First-principles data

Formula  Case  Functional  Remark  Result
clean α-quartz SiO2(0001), its surface capped by siloxane (Si-O-Si) bridges  band of the rock of CH3 bonded to N (mixed with the antisymmetric N-C stretch of CH3 bonded to N; the 4th highest in wavenumber of 4 such; one mode per cell) at the reacting site after the step SiMe3(NMe2) → SiMe3* + NMe2*, 1.4 nm² cell  DFT-PBEsol  not checked against measurements; the product may have lower forms  infrared intensity per cell for polarization perpendicular to the surface 0.0 km/mol
bare silicon (001) surface with a 2×1 reconstruction  band of the Si-H stretch of SiH bonded to Ge and two Si (one mode per cell) at the reacting site after the step SiH3Cl(g) → SiH2Cl* + H* (at the two atoms of one dimer (bare Si and bare Ge)), 2.4 nm² cell  rev-vdW-DF2  not checked against measurements; the product may have lower forms  infrared intensity per cell for polarization perpendicular to the surface 9.6 km/mol
β-Si3N4(0001) with 6.0 NH2 and 6.0 NH per nm²  band of the umbrella of CH3 bonded to C (6 modes per cell) at the reacting site after the step N-H* + Mo(NtBu)2(NMe2)2 → N-Mo(NtBu)2(NMe2)* + HNMe2, 1.5 nm² cell  r2SCAN+rVV10  not checked against measurements; the product may have lower forms  infrared intensity per cell for polarization perpendicular to the surface 13 km/mol
clean (110) surface of molybdenum  band of the symmetric C-H stretch of CH3 bonded to three Mo (one mode per cell) at the reacting site after the step GaMe3 → GaMe2* + Me*, 1.1 nm² cell  rev-vdW-DF2  not checked against measurements; the product may have lower forms  infrared intensity per cell for polarization perpendicular to the surface 0.5 km/mol
amorphous InGaZnO4 surface with 6.9 OH groups per nm²  band of the O-H stretch of hydrogen-bonded OH bonded to Ga and In (one mode per cell) at the reacting site before the step O-H* + HfCl4 → O-HfCl3* + HCl, 1.2 nm² cell  DFT-PBEsol  not checked against measurements; one small patch, and a learned potential made the glass; rough, from few k-points  absolute IR intensity A per cell (E ∥ surface, both directions summed) 2200 km/mol
hydroxylated monoclinic HfO2(-111) with terminal and bridging OH densities of 2.3 and 2.3 nm⁻² respectively  band of the Hf-O stretch of OH bonded to two Hf (mixed with the bend of OH bonded to two Hf; antisymmetric Hf-O stretch of O bonded to four Hf; the higher in wavenumber of 2 such; one mode per cell) at the reacting site after the step O-HfCl3* + H2O → O-HfCl2(OH)* + HCl (earlier: HfCl4 binds at O-H and loses Cl as HCl), 1.3 nm² cell  rev-vdW-DF2  not checked against measurements; the product may have lower forms  infrared intensity per cell for polarization perpendicular to the surface 3.3 km/mol
otherwise H-passivated (110) surface of Ge  band of the Si-H stretch of SiH2 bonded to C and Ge (2 modes per cell) at the reacting site after the step SiH3CH3(g) → SiH2CH3* + H* (at two bonded surface atoms (bare Ge and bare Ge)), 1.4 nm² cell  r2SCAN+rVV10  not checked against measurements; the product may have lower forms  infrared intensity per cell for polarization perpendicular to the surface 3.9 km/mol
clean (0001) surface of ruthenium  band of the bend of CH bonded to two C and Ru (mixed with the bend of NH bonded to C and Ru; C-C stretch of CH bonded to two C and Ru; the 4th highest in wavenumber of 7 such; 3 modes per cell) at the reacting site after the step aniline → NHPh* + H* (aniline dissociates at a bond to H), 1.0 nm² cell  r2SCAN+rVV10  not checked against measurements; the product may have lower forms  infrared intensity per cell for polarization perpendicular to the surface 0.9 km/mol
Si0.5Ge0.5(100) in which the dimer Si carries OH and the dimer Ge carries H, alternating sides along the row  band of the antisymmetric deformation of CH3 bonded to N (12 modes per cell) at the reacting site after the step O-H* + Hf(NMe2)4 → O-Hf(NMe2)3* + HNMe2, 1.2 nm² cell  r2SCAN+rVV10  not checked against measurements; one random arrangement of the alloy; the product may have lower forms  infrared intensity per cell for polarization perpendicular to the surface 26 km/mol
α-Al2O3(0001) (hydroxylated, bridging OH: 15.3 nm⁻²)  band of the Al-O stretch of OH bonded to two Al (mixed with the symmetric Mo-F stretch of F bonded to Mo; 3 modes per cell) at the reacting site after the step O-H* + MoF6 → O-MoF5* + HF, 1.4 nm² cell  r2SCAN+rVV10  not checked against measurements; the product may have lower forms; less sure, as it couples to atoms that were held  infrared intensity per cell for polarization perpendicular to the surface 62 km/mol